Simulation summary

ordered IrPTe₀.₅S₀.₅ in P2₁ | r²SCAN | mean atomic volume 17.0 Å³/atom